DFT results

PdVS$_{2}$ (#187), (11-20) surface plane, 7.7 Å film
functional: r2SCAN
calculated energy band gap: 0.00 eV